We ran GGA-PBEsol on rhombohedral Sn3 Te8 Zr1 (R-3m) and found that its density of states within about 0.4 eV of the Fermi energy is 0.623 states/eV per atom. When orthorhombic Fe1 Pd2 Pt1 (Fmmm) (antiferromagnetic order between adjacent (100) planes) is calculated with BLYP, the density of states within about 0.4 eV of the Fermi energy is 0.994 states/eV per atom and the maximum atom-resolved spin moment is 3.259 μB. We ran LAK on orthorhombic C2 Ta1 Zr1 (Pmm2) and found that its density of states within about 0.4 eV of the Fermi energy is 0.244 states/eV per atom. We ran rev-vdW-DF2 on WHfMo2S8 (P-6m2) and found that its density of states within about 0.4 eV of the Fermi energy is 0.115 states/eV per atom. We ran GGA-PBEsol on Ru4Pt2NiAl7 (P4mm) (-1.6% uniaxial strain along [110]) and found that its density of states within about 0.4 eV of the Fermi energy is 0.449 states/eV per atom, its strain energy per atom is 3.233 meV per atom and its uniaxial stress (tension positive) is -4.897 GPa. When trigonal Co1 Cu1 In1 (P3m1) is calculated with optB88-vdW, the density of states within about 0.4 eV of the Fermi energy is 1.040 states/eV per atom and the maximum atom-resolved spin moment is 1.399 μB. We ran r²SCAN on monoclinic C5 W6 (C2/m) and found that its density of states within about 0.4 eV of the Fermi energy is 0.325 states/eV per atom. We ran r²SCAN on orthorhombic Al3 Ga3 N1 Sb5 (Pmm2) and found that its density of states within about 0.4 eV of the Fermi energy is 0.107 states/eV per atom. When WZr3SeTe7 (Pm) is calculated with rev-vdW-DF2, the density of states within about 0.4 eV of the Fermi energy is 0.561 states/eV per atom. We ran optB88-vdW on monoclinic Nb6C5 (under biaxial strain of -1.2% in the (001) plane) and found that its density of states within about 0.4 eV of the Fermi energy is 0.333 states/eV per atom. We ran GGA-PBEsol on trigonal Mg6 O4 S1 Se1 (P-3m1) and found that its density of states within about 0.4 eV of the Fermi energy is 0.044 states/eV per atom. We ran GGA-PBE on monoclinic Bi1 Pd1 (P2_1/c) and found that its density of states within about 0.4 eV of the Fermi energy is 0.468 states/eV per atom and its energy relative to the Cmc21 phase is -3.94 meV per atom. We ran PBE+D3(BJ) on trigonal Pt3 S1 Se9 Ta2 (P3m1) and found that its density of states within about 0.4 eV of the Fermi energy is 0.378 states/eV per atom. When hexagonal Mo3 S8 Ti1 (P-6m2) (under biaxial strain of -3% in the (0001) plane) is calculated with GGA-PBEsol (remark: doubtful: the average over energy may be far from the value at the Fermi level itself, and can even change the other way), the density of states within about 0.4 eV of the Fermi energy is 0.144 states/eV per atom. We ran GGA-PBE on monoclinic Br1 Mn2 P1 (Cm) (-1% strain applied along the [100] axis) and found that its density of states within about 0.4 eV of the Fermi energy is 0.405 states/eV per atom, its maximum atom-resolved spin moment is 3.635 μB, its strain energy per atom is 0.398 meV per atom and its uniaxial stress (tension positive) is -0.538 GPa. When hexagonal N3 Nb1 Ta1 Ti1 (P-6) is calculated with GGA-PBEsol, the density of states within about 0.4 eV of the Fermi energy is 0.255 states/eV per atom.